{"formula": "polar orthorhombic (Pca21) ZrO₂ with Y on 6.25% of the cation sites and Nb on 6.25% of the cation sites", "case": "(001) thin film, in-plane biaxial strain +2%, one Zr₂₈Y₂Nb₂O₆₄ quasirandom supercell, homogeneous ferroelectric switching along the polar/spacer layer-exchange path", "xc": "HSE06 on r2SCAN+rVV10 geometries", "calculated band gap (at the transition state) [eV]": 4.8}
{"formula": "wurtzite AlN co-doped with Ca (16.7% of cation sites) and Hf (16.7% of cation sites)", "case": "(0001) film, εxx = εyy = -1%, single SQS cell (Al₃₂Ca₈Hf₈N₄₈), lowest unconstrained switching pathway found, 48 f.u. switched", "xc": "HSE06 on r2SCAN+rVV10 geometries", "calculated band gap (at the transition state) [eV]": 3.0}
{"formula": "periodically repeated stack of (100)-oriented TiO₂ and ZrO₂ layers on a common anatase lattice", "case": "alternating 3 and 1 cation layers, stress-free, space group P21/m", "xc": "DD-PBE0 on r2SCAN+rVV10 geometries", "remark": "not checked against measurements", "calculated band gap [eV]": 3.7}
{"formula": "SnS-type Janus monolayer PbGeTe₂ having Ge–Te atoms on the top face and Pb–Te atoms on the bottom face", "case": "relaxed from a polar initial structure", "xc": "r2SCAN+rVV10", "remark": "not checked against measurements; another form is lower than the polar one", "calculated band gap [eV]": 1.2}